DFT results

Nb5Te4 (space group I4/m), (001) surface, 3.6 Å film by DFT (PBEsol) -> vacuum work function 4.11 eV
hexagonal hafnium(III) nitride (space group P63/mmc, no. 194), (10-10) facet, 8.2 Å slab by MS2 -> vacuum work function 3.81 eV; vs experiment: HfN (Fm-3m): work function 3.7 eV
orthorhombic intermetallic CoAgSn2 (space group Pmn21, no. 31), (010) facet, 13.8 Å slab by WC -> vacuum work function 4.37 eV
Be3ZnO4 (beryllium zinc oxide), (010) slab, thickness t ≈ 10 Å (ordered-cell indices) by DFT (PBE) -> vacuum work function 4.61 eV
trigonal MoCrCN (space group P3m1, no. 156), (11-20) facet, 8.4 Å slab by DFT (PBEsol) (remark: doubtful) -> vacuum work function 4.34 eV
monoclinic intermetallic PtCuAl2 (space group P21, no. 4), (001) facet, 9.6 Å slab by DFT (PBEsol) -> vacuum work function 4.49 eV
Nb2SC (space group Imm2), (010) surface, 9.5 Å film by BLYP -> vacuum work function 3.84 eV
hexagonal Li2AuP (lithium gold phosphide) (space group P63/mmc, no. 194), (0001) facet, 7.8 Å slab by DFT (PBEsol) -> vacuum work function 1.91 eV
rhombohedral ZrTiC2 (zirconium titanium carbide) (space group R-3m, no. 166), (11-20) facet, 4.8 Å slab by DFT (PBEsol) -> vacuum work function 3.70 eV
PtGe2, (100) film, about 12 Å thick, with Al for the outermost Ge by rev-vdW-DF2 -> vacuum work function 4.46 eV
trigonal intermetallic CoCuSn2 (space group P-3m1, no. 164), (10-10) facet, 13.8 Å slab by DFT (PBE) -> vacuum work function 4.20 eV
MoGeSi (space group I4mm), (110) surface, 4.6 Å film by DFT (PBEsol) -> vacuum work function 4.31 eV
orthorhombic intermetallic TaW (space group Cmmm, no. 65), (100) facet, 11.2 Å slab by DFT (PBE) -> vacuum work function 3.98 eV
CoAg (space group R-3m), (10-10) surface, 6.2 Å film by DFT (PBEsol) -> vacuum work function 4.67 eV
tetragonal intermetallic PdAu2 (space group I4/mmm, no. 139), (001) facet, 17.8 Å slab by DFT-LDA -> vacuum work function 5.62 eV
hcp Ni (space group P63/mmc), (10-10) surface, 4.2 Å film by DFT (PBEsol) -> vacuum work function 5.12 eV; vs experiment: Ni (fcc, Fm-3m): work function 5.15 eV
Hf3As2S3 (space group P-62m), (10-10) surface, 18.5 Å film by DFT (PBE) -> vacuum work function 4.34 eV
rhombohedral intermetallic RhPt (space group R-3m, no. 166), (11-20) facet, 6.8 Å slab by DFT (PBEsol) -> vacuum work function 4.99 eV
rhombohedral GeBi2Se2Te2 (space group R3m, no. 160), nanosheet, thickness of 2 layers by rev-vdW-DF2 (remark: doubtful) -> vacuum work function 6.06 eV
intermetallic AuGa2, (111) slab, thickness ≈ 14 Å, In substituted for the outermost Ga by DFT (PBEsol) -> vacuum work function 3.90 eV
rhombohedral intermetallic CoAuIn2Al2 (space group R-3m, no. 166), (11-20) facet, 4.2 Å slab by DFT (PBEsol) -> vacuum work function 4.16 eV
tetragonal ditantalum silicide (space group I4/mcm, no. 140), (101) facet, 5.8 Å slab by DFT-LDA -> vacuum work function 4.18 eV
TiSeTe, nanosheet by DFT (PBE) (remark: doubtful) -> vacuum work function 4.88 eV
monoclinic TiHfSe2Te2 (space group P2/m, no. 10), nanosheet, thickness of 2 layers by PBE+D3(BJ) -> vacuum work function 4.97 eV
monoclinic intermetallic WMo5 (space group C2/m, no. 12), (100) facet, 11.5 Å slab by DFT (PBEsol) -> vacuum work function 4.17 eV
rhombohedral GaAlSb2 (gallium aluminum antimonide) (space group R3m, no. 160), (11-20) facet, 6.5 Å slab by DFT-LDA -> vacuum work function 4.94 eV
CdI2-type iron diiodide, nanosheet, layer count 1 by DFT-LDA -> vacuum work function 5.21 eV
tetragonal YFeNiSi2 (yttrium iron nickel silicide) (space group I-4m2, no. 119), (100) facet, 7.7 Å slab by DFT (PBEsol) (remark: doubtful) -> vacuum work function 4.26 eV
trigonal TaNbN (tantalum niobium nitride) (space group P3m1, no. 156), (11-20) facet, 4.7 Å slab by BLYP -> vacuum work function 2.83 eV
cubic intermetallic AuBi2 (space group Fm-3m, no. 225), (111) facet, 4.1 Å slab by PW91 -> vacuum work function 4.07 eV
trigonal ZrSeTe (space group P3m1, no. 156), nanosheet, layer count 1 by PBE+D3(BJ) -> vacuum work function 4.93 eV
hexagonal intermetallic MoRu (space group P-6m2, no. 187), (11-20) facet, 9.6 Å slab by DFT (PBEsol) -> vacuum work function 4.34 eV